First-principles data

- Cd2Ru in I4/mcm, #140, in the unit cell of RuSn2: DFT (r2SCAN) average nearest-neighbor distance ⟨dNN⟩ 2.703 Å, mean distance between the cadmium site and the 15 closest atoms 3.278 Å
- oxygen in Cmcm, #63: PBE0 calculated energy band gap 2.72 eV
- BaSiS3 in C2/m, #12: hybrid DFT (HSE06) electron effective mass 0.70 m_e
- CuAcSeO6 in P312, #149: r2SCAN+rVV10 largest on-site spin moment 1.014 μ_B
- TlSrO6I in P312, #149: DFT-PBEsol lowest zone-centre optic mode frequency (negative when imaginary) 57.75 cm-1, relative permittivity εr (electronic contribution, averaged over directions) 3.877, long-wavelength refractive index n∞ averaged over polarisation directions 1.969
- Pt2Ge in I4/mmm, #139: hybrid DFT (HSE06) (remark: doubtful: it includes the strain energy of another functional's geometry) E_form -0.55 eV atom⁻¹
- Pd2La in Fd-3m, #227: DFT-PBEsol N(E) within ~0.2 eV of EF 0.487 states/eV per atom
- Pt4InSn7 in P-43m: PET-OMAD-S (machine-learned potential) Hill shear modulus 16.58 GPa, E_Hill 47.01 GPa, ω_max(Γ) of the simulation cell 165.6 cm-1, E_mix (ref. PtSn2 and PtIn2, both Fm-3m) -8.188 meV atom⁻¹, Poisson's ratio (Voigt–Reuss–Hill average) 0.418, longitudinal wave velocity of the polycrystalline aggregate 3.300 km/s